First-principles data

Al4GaInP6 (P3m1, no. 156) was studied in DFT (PBEsol), where its E_f equals -0.47 eV per atom.
In2Pd3AgAu2 (C222, no. 21) was studied in SevenNet-l3i5 (machine-learned potential), where its E_f equals -0.35 eV per atom.
InGeSb (Cm, no. 8) was studied in DFT (PBEsol), where its E_f equals 0.15 eV per atom.
Ca2GeO4 (Ama2, no. 40) was studied in vdW-DF-cx, where its E_f equals -2.78 eV per atom.
ScPO4 (P21/c) was studied in r²SCAN+rVV10 (remark: doubtful: it includes the strain energy of another functional's geometry), where its E_f equals -2.83 eV per atom.
In4PAs2Sb (R3m) was studied in MS0, where its E_f equals -0.20 eV per atom.
Within DFT (r2SCAN), MoCu2Br6 (R-3, no. 148) (remark: doubtful: it includes the strain energy of another functional's geometry) is found to have an E_f of -0.66 eV per atom.
Within optPBE-vdW, CdPt2Ru (P4/mmm, no. 123) is found to have an E_f of -0.07 eV per atom.
AuAgNa2F4 (Pm, no. 6) was studied in SOGGA, where its E_f equals -1.60 eV per atom.
CdHg2ZnTe4 (Amm2) was studied in rSCAN (remark: doubtful: it includes the strain energy of another functional's geometry), where its E_f equals -0.38 eV per atom.
Within DFT (PBEsol), Cd2Pb2S3Te (Pm, no. 6) is found to have an E_f of -0.44 eV per atom.
Ag2Cu3Sr (Imm2, no. 44) was studied in DFT (r2SCAN), where its E_f equals 0.06 eV per atom.
Within hybrid DFT (HSE06), ZnHgTe2 (P3m1) is found to have an E_f of -0.42 eV per atom.
Sn4SiS4Se6 (P3m1, no. 156) was studied in SCAN (remark: doubtful: it includes the strain energy of another functional's geometry), where its E_f equals -0.36 eV per atom.
MgZnSeS (Cc) was studied in PET-OMat-S (machine-learned potential), where its E_f equals -1.04 eV per atom.
Within DFT (LDA), Ca2MnO2Cl2 (I4/mmm) (remark: doubtful: it includes the strain energy of another functional's geometry) is found to have an E_f of -2.57 eV per atom.
Mn3TaS8 (R-3m, no. 166) was studied in rVV10, where its E_f equals -0.80 eV per atom.
InCsBr2 (C2/c, no. 15) was studied in PET-OMat-S (machine-learned potential) (remark: doubtful: it relaxed to a cell whose proportions differ from the given one's by over 8%), where its E_f equals -1.35 eV per atom.
Al5N2P2As (R3m, no. 160) was studied in vdW-DF3-opt1, where its E_f equals -0.66 eV per atom.
VTa5 (Cmmm, no. 65) was studied in hybrid DFT (HSE06), where its E_f equals 0.02 eV per atom.
Within DFT (r2SCAN), Hg2Cs (Imma, no. 74) is found to have an E_f of -0.29 eV per atom.
Within DFT (r2SCAN), SnGeSiN4 (Imma) is found to have an E_f of -0.17 eV per atom.
Within hybrid DFT (HSE06), ordered SrS0.5Se0.5 (R-3m, no. 166) (remark: doubtful: it includes the strain energy of another functional's geometry) is found to have an E_f of -2.28 eV per atom.
Within rev-vdW-DF2, Rb2GeAs2 (Ibam, no. 72) (remark: doubtful: it includes the strain energy of another functional's geometry) is found to have an E_f of -0.40 eV per atom.
Within SevenNet-0 (machine-learned potential), Sr2CsO6I (R3, no. 146) is found to have an E_f of -1.74 eV per atom.
Rh6NbHf (P4/mmm, no. 123) was studied in DFT (PBEsol), where its E_f equals -0.65 eV per atom.
ordered TiSi0.5Ge0.5 (Cmmm, no. 65) was studied in DFT (r2SCAN), where its E_f equals -0.51 eV per atom.
Sn3O4 (P21/c, no. 14) was studied in r²SCAN+rVV10, where its E_f equals -1.65 eV per atom.
ZrAuPO5 (C2/c, no. 15) was studied in hybrid DFT (HSE06) (remark: doubtful: it includes the strain energy of another functional's geometry), where its E_f equals -2.33 eV per atom.
Within HSE06+D3(BJ), Mo3NbS4Se2Te2 (P3m1, no. 156) is found to have an E_f of -0.83 eV per atom.
Within MS1, ordered Ta2Mo0.5W2.5 (P4/mmm, no. 123) is found to have an E_f of -0.11 eV per atom.
ZnGa2STe3 (P1) was studied in MS-B86bl, where its E_f equals -0.42 eV per atom.